First-principles data

Formula	Symmetry	System	Method	WF [eV]
layered perovskite distrontium ruthenate	I4/mmm, no. 139	(103) surface plane, half a plane of O termination above Sr	r2SCAN	4.61
Ag2BeSnTe4	I-42m	(110) surface, ending in Te over 2 Ag	r²SCAN+rVV10	5.27
ScAgInSn	Pmmm, no. 47	(111) surface plane, ScAgInSn termination above ScAgInSn	r2SCAN	4.07
LaScGe	I4/mmm, no. 139	(103) surface plane, half a plane of Sc termination above Ge	r2SCAN	3.55
PdSi2	Cmce	(100) surface, ending in half a plane of Pd over 2 Si	r2SCAN	4.50
Zr4SbAsP2	P-6m2	(10-11) surface, ending in Zr over P	r2SCAN	3.20
Ca5Ga3	I4/mcm, no. 140	(001) surface plane, half a plane of Ga termination above 2 Ca	r2SCAN	3.18
Ag2NiRhO4	P2/m	(100) surface, ending in O over AgRh	r2SCAN	4.73
V2AlC	R3m	(0001) surface, ending in Al over V	r2SCAN	4.19
VIrSi	Pnma, no. 62	(001) surface plane, V termination above Si	r2SCAN	4.03
Sm3Os	Pnma, no. 62	(001) surface plane, Os termination above Sm	r2SCAN	3.10
Fe6GaAl	P4/mmm, no. 123	(001) surface plane, FeGa termination above 2 Fe	r2SCAN	4.57
LaIrSi	P2_13, no. 198	(100) surface plane, Si termination above La	r2SCAN	3.39
Bi8Se3	R-3m	(01-12) surface, ending in Bi over Se and Bi	r²SCAN+rVV10	4.22
ScCu4Sn	F-43m, no. 216	(111) surface plane, 3 Cu termination above Sc	r2SCAN	5.09
YZnAl	P6_3/mmc, no. 194	(0001) surface plane, Y termination above ZnAl	r2SCAN	2.70